PBEsol on r2SCAN+rVV10 geometries gives (0001)-oriented wurtzite-type Al0.86Sc0.14N between N-terminated WN(0001) electrodes at zero bias (8 cation layers, cation-ordered alloy with the minority species in zigzag chains, NiAs-structured WN strained into lattice match with the film, sharp-interface monodomain model) (remark: the same calculation in HSE06 missed its lab check; an electrode reconstructed) an electron Schottky barrier height with polarization pointing away from the interface of 2.61 eV, an n-type SBH (polarization into the interface) of 2.89 eV, a p-type Schottky barrier with polarisation pointing away from the interface of 0.80 eV and an EF − EV at the interface that the polarisation points towards of 0.52 eV.

PBEsol with a finer k-mesh on r2SCAN+rVV10 geometries gives a wurtzite Al0.67Sc0.33N(0001) film sandwiched between Ti-terminated TiN(111) electrodes under short-circuit conditions (8 cation planes thick, ordered alloy with zigzag chains of the rarer cation, rock-salt TiN strained to fit the film, single domain, with In in place of all the outermost cations at its top interface, polarized toward the top interface) (remark: the same calculation in HSE06 missed its lab check; the electrode is strained by up to 5.6%; an interface reacted) an electron Schottky barrier height with polarization pointing away from the interface of 0.32 eV, an n-type SBH (polarization into the interface) of 0.82 eV, a p-type Schottky barrier with polarisation pointing away from the interface of 2.42 eV and an EF − EV at the interface that the polarisation points towards of 1.91 eV.

spin-polarized r2SCAN+rVV10 on geometries relaxed without spin gives a short-circuited Al(001)/BaTiO3(001)/Al(001) capacitor with a tetragonal P4mm film (16 cation planes thick, ending in TiO2 below and BaO above, fcc Al strained to fit the film, started as one domain, polarized away from the top interface) (remark: the same calculation in HSE06 missed its lab check; an electrode reconstructed; carriers spilled into the film in r2SCAN+rVV10, so barriers and fields reflect a pinned band edge, not the interface) an electron Schottky barrier height with polarization pointing away from the interface of -0.40 eV, an n-type SBH (polarization into the interface) of -0.13 eV, a p-type Schottky barrier with polarisation pointing away from the interface of 2.62 eV and an EF − EV at the interface that the polarisation points towards of 2.34 eV.

r2SCAN+rVV10 predicts that a short-circuited Ti(0001)/Hf0.5Zr0.5O2(001)/Ti(0001) capacitor with a polar Pca2_1 film (abrupt monodomain MFM stack, ordered alloy of 8 cation layers, hcp Ti strained to the ferroelectric's lattice, P with respect to cubic fluorite) (remark: the same calculation in HSE06 missed its lab check; the film became distorted at an interface) has an electron Schottky barrier height with polarization pointing away from the interface of 0.94 eV, an n-type SBH (polarization into the interface) of 0.45 eV, a p-type Schottky barrier with polarisation pointing away from the interface of 3.64 eV and an EF − EV at the interface that the polarisation points towards of 4.13 eV.